Q: What does r²SCAN+rVV10 give for the etch step (*O)SiF3 + H(g) → *OH + SiF3(g) (H• breaking the last Si-O back bond, from the O side; once the site has reacted with 1 HF) on a-SiO₂ with 4.1 F atoms/nm² (Si centre, initial bonds to F/F/F/O of 1.56/1.57/1.57/1.61 Å, 1.61 Å bond ruptured, surface supercell of 1.45 nm²) (remark: not checked against measurements; one patch of a glass that a learned potential made; one site of one small amorphous model; the surface is metastable, as it has a lower form)?
A: The E_ads = E(surface + reactant) − E(surface) − E(reactant) is -0.05 eV and the E_rxn (non-interacting products minus non-interacting reactants) is 0.76 eV.